Calculated properties

Compound	Space group	Case	Method	Remark	Result
Cs<sub>2</sub>CaZn<sub>2</sub>S<sub>4</sub>	C2/m	-1% uniaxial strain along [010]	HSE06 hybrid DFT	doubtful	directional harmonic mean hole mass ⟨1/m<sub>h</sub>*⟩⁻¹ 0.827 m_0
Ti2Fe2Rh2GaAl	P-4m2	-	r2SCAN+rVV10	doubtful: the gap is so narrow that the bands may be inverted	directional harmonic mean hole mass ⟨1/m<sub>h</sub>*⟩⁻¹ 0.203 m_0
PbCrF4	C2/m	-	LAK	-	directional harmonic mean hole mass ⟨1/m<sub>h</sub>*⟩⁻¹ 4.232 m_0; highest spin moment of any atom 3.702 μB
C8H6I4	P-1	-	r2SCAN+D4	-	directional harmonic mean hole mass ⟨1/m<sub>h</sub>*⟩⁻¹ 1.233 m_0
ordered Mg<sub>0.6</sub>Hg<sub>0.4</sub>Te	I-4m2	-	r2SCAN meta-GGA	-	directional harmonic mean hole mass ⟨1/m<sub>h</sub>*⟩⁻¹ 0.321 m_0; G<sub>H</sub> 13.79 GPa; VRH Young's modulus 36.97 GPa; stiffness matrix element C11 61.79 GPa; stiffness matrix element C12 22.11 GPa
ScAl<sub>2</sub>Ga<sub>2</sub>N<sub>5</sub>	I-4m2	-	DFT (PBEsol)	-	directional harmonic mean hole mass ⟨1/m<sub>h</sub>*⟩⁻¹ 0.944 m_0
C<sub>4</sub>H<sub>20</sub>Cl<sub>6</sub>Ir<sub>2</sub>O<sub>6</sub>	P-1	-1.5% uniaxial strain along [100]	r2SCAN+D3(BJ)	doubtful	directional harmonic mean hole mass ⟨1/m<sub>h</sub>*⟩⁻¹ 7.651 m_0
CdSb4Te7	P-3m1	-	HLE16	-	directional harmonic mean hole mass ⟨1/m<sub>h</sub>*⟩⁻¹ 0.251 m_0
In<sub>3</sub>Al<sub>2</sub>P<sub>3</sub>Sb<sub>2</sub>	Imm2	+0.5% uniaxial strain along [100]	r2SCAN meta-GGA	-	directional harmonic mean hole mass ⟨1/m<sub>h</sub>*⟩⁻¹ 0.200 m_0; E(ε) − E(0) 0.183 meV atom⁻¹; σ<sub>uniaxial</sub> (tensile > 0) 0.437 GPa
C<sub>16</sub>H<sub>20</sub>S<sub>2</sub>	P-1	-	r2SCAN+rVV10	-	directional harmonic mean hole mass ⟨1/m<sub>h</sub>*⟩⁻¹ 2.985 m_0
C20H16Br2	P-1	+1.5% biaxial strain in the (001) plane	HISS	doubtful	directional harmonic mean hole mass ⟨1/m<sub>h</sub>*⟩⁻¹ 5.506 m_0
HgP<sub>2</sub>	R3m	-	r2SCAN+rVV10	-	directional harmonic mean hole mass ⟨1/m<sub>h</sub>*⟩⁻¹ 0.491 m_0
C<sub>6</sub>H<sub>9</sub>N<sub>3</sub>Te<sub>2</sub>	P2<sub>1</sub>	-	DFT-LDA	doubtful	directional harmonic mean hole mass ⟨1/m<sub>h</sub>*⟩⁻¹ 2.551 m_0
chalcopyrite lithium gallium telluride	-	-	GLLB-SC	-	directional harmonic mean hole mass ⟨1/m<sub>h</sub>*⟩⁻¹ 0.397 m_0
C9H11ClN2O	P-1	at 0.5 GPa	HSE06+D3	doubtful	directional harmonic mean hole mass ⟨1/m<sub>h</sub>*⟩⁻¹ 1.756 m_0
Hg2Zn5S7	I-4m2	-3% biaxial strain in the (001) plane	r2SCAN meta-GGA	-	directional harmonic mean hole mass ⟨1/m<sub>h</sub>*⟩⁻¹ 0.408 m_0; E(ε) − E(0) 9.655 meV atom⁻¹; average in-plane stress (σ<sub>xx</sub> + σ<sub>yy</sub>)/2 (tensile > 0) -2.502 GPa
C7H8S	P21	+2.4% biaxial strain in the (010) plane	DFT-LDA	-	directional harmonic mean hole mass ⟨1/m<sub>h</sub>*⟩⁻¹ 5.082 m_0
Pb5Ge3O8	I4mm	-	DFT (PBEsol)	-	directional harmonic mean hole mass ⟨1/m<sub>h</sub>*⟩⁻¹ 1.377 m_0; 50th-percentile optical transition energy 4.524 eV
LiScHf<sub>2</sub>O<sub>6</sub>	R3	on the lattice of LiScPb2O6	DFT (PBEsol)	doubtful	directional harmonic mean hole mass ⟨1/m<sub>h</sub>*⟩⁻¹ 4.111 m_0
C<sub>34</sub>H<sub>16</sub>	P2<sub>1</sub>/c	-0.75% biaxial strain in the (001) plane	SCAN+rVV10	-	directional harmonic mean hole mass ⟨1/m<sub>h</sub>*⟩⁻¹ 2.832 m_0
AcCuTeO<sub>6</sub>	P312	-	r2SCAN meta-GGA	doubtful	directional harmonic mean hole mass ⟨1/m<sub>h</sub>*⟩⁻¹ 5.100 m_0
CsRbPtH<sub>4</sub>	I-4m2	-	DFT (PBEsol)	doubtful	directional harmonic mean hole mass ⟨1/m<sub>h</sub>*⟩⁻¹ 6.220 m_0
C<sub>18</sub>H<sub>10</sub>Cl<sub>2</sub>O<sub>2</sub>S<sub>2</sub>	P2<sub>1</sub>/c	-	DFT-LDA	-	directional harmonic mean hole mass ⟨1/m<sub>h</sub>*⟩⁻¹ 1.763 m_0
ordered Sn<sub>0.5</sub>Ge<sub>0.5</sub>O<sub>2</sub>	P2<sub>1</sub>/c	-	DFT (PBEsol)	-	directional harmonic mean hole mass ⟨1/m<sub>h</sub>*⟩⁻¹ 1.438 m_0
alpha-cristobalite GeO2	P41212	+0.8% biaxial strain in the (100) plane	r2SCAN meta-GGA	-	directional harmonic mean hole mass ⟨1/m<sub>h</sub>*⟩⁻¹ 2.701 m_0; E(ε) − E(0) 0.008 meV atom⁻¹; average in-plane stress (σ<sub>xx</sub> + σ<sub>yy</sub>)/2 (tensile > 0) 0.407 GPa
InAlPAs	P3m1	+3% uniaxial strain along [1-100], other dimensions held	MGGAC	-	directional harmonic mean hole mass ⟨1/m<sub>h</sub>*⟩⁻¹ 0.317 m_0
As<sub>2</sub>STe<sub>2</sub>	P2/m	-	r2SCAN+D3(BJ)	-	directional harmonic mean hole mass ⟨1/m<sub>h</sub>*⟩⁻¹ 0.295 m_0
ZnWN2	P63/mmc	-	r2SCAN meta-GGA	-	directional harmonic mean hole mass ⟨1/m<sub>h</sub>*⟩⁻¹ 0.647 m_0; G<sub>H</sub> 126.3 GPa; VRH Young's modulus 330.8 GPa; stiffness matrix element C11 582.2 GPa; stiffness matrix element C12 209.8 GPa
Tl3WO3F3	R3	at 4 GPa	AM05	-	directional harmonic mean hole mass ⟨1/m<sub>h</sub>*⟩⁻¹ 1.978 m_0
Pb<sub>3</sub>S<sub>2</sub>Te	P6<sub>3</sub>mc	-	DFT-LDA	-	directional harmonic mean hole mass ⟨1/m<sub>h</sub>*⟩⁻¹ 0.449 m_0
brownmillerite Sr<sub>2</sub>In<sub>2</sub>O<sub>5</sub>	Ima2	-1% uniaxial strain along [010]	DFT (PBEsol)	doubtful	directional harmonic mean hole mass ⟨1/m<sub>h</sub>*⟩⁻¹ 0.716 m_0
GaAl<sub>2</sub>N<sub>3</sub>	Imm2	-	optB88-vdW	doubtful	directional harmonic mean hole mass ⟨1/m<sub>h</sub>*⟩⁻¹ 0.651 m_0